Compound & Space group & Case & Functional & Remark & Result \\
\hline
Ti2S4Br3Cl & P1 & - & HISS+SOC & - & calculated E$_{gap}$ 2.30 eV \\
ZrNbSe4 & I-4m2 & -1.5% uniaxial strain along [001], other dimensions held & HSE06 & - & DOS within ~0.2 eV of E$_F$ 0.315 states/eV per atom \\
NbMo$_2$C$_2$N & Amm2 & - & WC & - & DOS within ~0.2 eV of E$_F$ 0.197 states/eV per atom \\
MgPb$_2$S$_2$Se & Immm & - & r2SCAN & - & E$_f$ -0.93 eV atom⁻¹ \\
Nb2ZnCl6 & C2/m & on the lattice of Nb2CdCl6 & rVV10 & - & DOS within ~0.2 eV of E$_F$ 0.295 states/eV per atom \\
CdHgZn2Se4 & R3m & - & PBEsol & - & atomic volume 25.3 Å³/atom \\
Ag$_2$CdGeSe$_3$Te & Cm & +0.8% biaxial strain in the (010) plane & PET-OMat-S (machine-learned potential) & - & lowest optical-branch frequency at the BZ center (negative for an imaginary mode) 28.58 cm⁻¹ \\
YCuSn & P6$_3$mc & on the lattice of ZrCuSn & HSE06 & - & lowest optical-branch frequency at the BZ center (negative for an imaginary mode) 123.2 cm⁻¹ \\
BaLuO6I & P312 & +2% biaxial strain in the (0001) plane & PBEsol+D3(BJ) & - & atomic volume 16.6 Å³/atom \\
Ag2CuRu & I-4m2 & - & PET-OMat-S (machine-learned potential) & - & lowest optical-branch frequency at the BZ center (negative for an imaginary mode) 125.2 cm⁻¹ \\
V$_3$Zn$_6$Al$_2$Ga & C2/m & at 6 GPa & HISS & - & calculated E$_{gap}$ 0.00 eV \\
plumbous oxide & Pnma & -2% biaxial strain in the (100) plane & r²SCAN+rVV10 & - & E$_{strain}$ 3.814 meV per atom; average of the two in-plane principal stresses (tension taken as positive) -1.698 GPa \\
Pb$_2$Nb$_2$O$_7$ & C2/m & - & optPBE-vdW & doubtful: it relaxed to a cell whose proportions differ from the given one's by over 8%; without LO-TO splitting & highest phonon wavenumber at q = 0 (without LO–TO splitting) 836 cm⁻¹ \\
ScCoNiB$_2$ & I$\bar{4}$m2 & - & WC & - & E$_f$ -0.66 eV atom⁻¹ \\
B5Bi2As2Sb & R3m & +2% biaxial strain in the (0001) plane, other dimensions held & HSE06 & - & calculated E$_g$^dir 0.820 eV \\
Ni4InSn7 & P-43m & - & r2SCAN & - & E$_f$ -0.15 eV atom⁻¹ \\
CdHgZn6Se8 & P3m1 & - & PBEsol & - & elastic stiffness c33 114.6 GPa; elastic stiffness c44 19.01 GPa; Voigt-Reuss-Hill Poisson ratio ν$_{VRH}$ 0.330; aggregate compressional wave velocity V$_P$ 3.950 km/s; polycrystalline shear wave velocity 1.992 km/s; Debye characteristic temperature from elastic data 231.2 K \\
Nb$_4$SiCN$_2$ & Pmm2 & - & HISS & - & DOS within ~0.2 eV of E$_F$ 0.226 states/eV per atom \\
CrTiSi$_3$C$_5$ & P3m1 & +1% biaxial strain in the (0001) plane, other dimensions held & r2SCAN & without LO-TO splitting & highest phonon wavenumber at q = 0 (without LO–TO splitting) 814 cm⁻¹ \\
Hg$_3$Sb$_2$BrCl & P1 & - & rVV10 & - & D$_{calc}$ 6.674 g/cm³; average nearest-neighbor distance ⟨d$_{NN}$⟩ 2.648 Å; a-axis lattice constant 4.679 Å; b lattice parameter 6.578 Å; c 8.442 Å; avg. NN distance (Br) 2.632 Å \\
Sr2CuAgP2 & P-6m2 & - & r2SCAN & doubtful: the gap is so narrow that the bands may be inverted & directionally averaged hole effective mass (harmonic mean) 0.139 m0 \\
AlBAs$_2$ & P$\bar{4}$m2 & +1.5% biaxial strain in the (001) plane, other dimensions held & r2SCAN & without LO-TO splitting & highest phonon wavenumber at q = 0 (without LO–TO splitting) 612 cm⁻¹ \\
CdZnTe2 & Pmc21 & - & mBJ & - & calculated E$_g$^dir 1.996 eV \\
cubic perovskite SrFeO3 & Pm-3m & - & BEEF-vdW & - & atomic volume 11.6 Å³/atom \\
Ta$_2$CN & P3m1 & - & PBEsol & - & lowest optical-branch frequency at the BZ center (negative for an imaginary mode) 82.32 cm⁻¹ \\
Mn$_3$FeNi$_2$ & P4/mmm & - & r2SCAN & without LO-TO splitting & highest phonon wavenumber at q = 0 (without LO–TO splitting) 291 cm⁻¹ \\
Hg4Zn4Se5S3 & P1 & - & MACE-MPA-0 (machine-learned potential) & - & E$_f$ -0.46 eV atom⁻¹ \\
SrRuTeO$_6$ & P312 & -0.8% uniaxial strain along [0001] & HSEsol & - & net spin moment 0.22 Bohr magnetons per atom \\
LiBa$_2$AgP$_2$ & P$\bar{6}$m2 & - & PBEsol & without LO-TO splitting & highest phonon wavenumber at q = 0 (without LO–TO splitting) 369 cm⁻¹ \\
Si$_5$C & P3m1 & +0.8% biaxial strain in the (0001) plane & Tersoff (force field) & - & E$_{strain}$ 1.523 meV per atom; average of the two in-plane principal stresses (tension taken as positive) 1.845 GPa \\
L1₂-ordered Pt$_3$Ag & - & +0.8% biaxial strain in the (001) plane & SevenNet-l3i5 (machine-learned potential) & - & E$_{strain}$ 0.899 meV per atom; average of the two in-plane principal stresses (tension taken as positive) 1.077 GPa \\
Sc2TiRuAl2 & I4mm & - & SevenNet-0 (machine-learned potential) & doubtful: it relaxed to a cell whose proportions differ from the given one's by over 8% & polycrystalline shear modulus in the Voigt-Reuss-Hill approximation 24.47 GPa; VRH-averaged elastic modulus E 67.67 GPa; largest normal-mode wavenumber at the simulation cell's Brillouin-zone center 262.5 cm⁻¹; E$_{mix}$ (ref. Sc$_3$RuAl$_2$ and Ti$_3$RuAl$_2$, both P4/mmm) 2.862 meV per atom; Voigt-Reuss-Hill Poisson ratio ν$_{VRH}$ 0.383; aggregate compressional wave velocity V$_P$ 5.302 km/s \\